First-principles data

MgNiO2 [#166], at T = 600 K by r²SCAN+U -> third-order force as a percentage of the second-order force for classical thermal displacements 23, percentage share of four-phonon interactions in the scattering of heat-conducting phonons 13, Wigner coherence term as a percentage of total κL 4
Al4TiO8 [#12], at T = 300 K by DFT (r2SCAN) -> third-order force as a percentage of the second-order force for classical thermal displacements 13, percentage share of four-phonon interactions in the scattering of heat-conducting phonons 6, Wigner coherence term as a percentage of total κL 4
Y3ONS2 [C2/m], at 300 K by DFT (r2SCAN) -> third-order force as a percentage of the second-order force for classical thermal displacements 15, percentage share of four-phonon interactions in the scattering of heat-conducting phonons 7, Wigner coherence term as a percentage of total κL 2
BaMg2(AsO4)2 [#148], at T = 600 K by DFT (r2SCAN) -> third-order force as a percentage of the second-order force for classical thermal displacements 22, percentage share of four-phonon interactions in the scattering of heat-conducting phonons 17, Wigner coherence term as a percentage of total κL 27
ordered Ga1.5Al0.5O3 [#148], at T = 300 K by DFT (r2SCAN) -> third-order force as a percentage of the second-order force for classical thermal displacements 12, percentage share of four-phonon interactions in the scattering of heat-conducting phonons 4, Wigner coherence term as a percentage of total κL 6
V4Fe2Si5 [Ibam], at 600 K by DFT (r2SCAN) -> third-order force as a percentage of the second-order force for classical thermal displacements 19, percentage share of four-phonon interactions in the scattering of heat-conducting phonons 6, Wigner coherence term as a percentage of total κL 11
Ca4BiAsO [#107], at T = 300 K by DFT (r2SCAN) -> third-order force as a percentage of the second-order force for classical thermal displacements 16, percentage share of four-phonon interactions in the scattering of heat-conducting phonons 8, Wigner coherence term as a percentage of total κL 5
LiBO2 [I-42d], at 300 K by DFT (r2SCAN) -> third-order force as a percentage of the second-order force for classical thermal displacements 11, percentage share of four-phonon interactions in the scattering of heat-conducting phonons 4, Wigner coherence term as a percentage of total κL 1
BaLaCuS3 [#62], at T = 300 K by DFT (r2SCAN) -> third-order force as a percentage of the second-order force for classical thermal displacements 20, percentage share of four-phonon interactions in the scattering of heat-conducting phonons 6, Wigner coherence term as a percentage of total κL 12
MnGeSe3 [#11], at T = 300 K by r²SCAN+rVV10 -> third-order force as a percentage of the second-order force for classical thermal displacements 22, percentage share of four-phonon interactions in the scattering of heat-conducting phonons 10, Wigner coherence term as a percentage of total κL 6
AuGeS [#31], at T = 300 K by DFT (r2SCAN) -> third-order force as a percentage of the second-order force for classical thermal displacements 21, percentage share of four-phonon interactions in the scattering of heat-conducting phonons 9, Wigner coherence term as a percentage of total κL 2
Y6RuO12 [#148], at T = 300 K by DFT (r2SCAN) -> third-order force as a percentage of the second-order force for classical thermal displacements 16, percentage share of four-phonon interactions in the scattering of heat-conducting phonons 8, Wigner coherence term as a percentage of total κL 15